Simulation summary

Formula	Method	Shortest distance across [Å]	Interface dipole [eV]
Ta2Se3(10-1) (P2_1/m) on TiS3(001) (P2_1/m)	r2SCAN+rVV10	3.13	-0.41